r²SCAN+rVV10 gives the band of the Si-O stretch of OH bonded to Si and Zn (one mode per cell) at the reacting site before the step Zn-O-H* + Hf(NMe2)4 → Zn-O-Hf(NMe2)3* + HNMe2 (earlier: ZnMe2 binds at O-H and loses Me as CH4, then H2O replaces the grafted group's Me with OH, releasing CH4) on α-cristobalite SiO2(101) with a single-silanol density of 4.9 nm⁻² (computational cell 1.6 nm² in area) (remark: not checked against measurements) an infrared intensity (per cell, field normal to the surface) of 39 km/mol.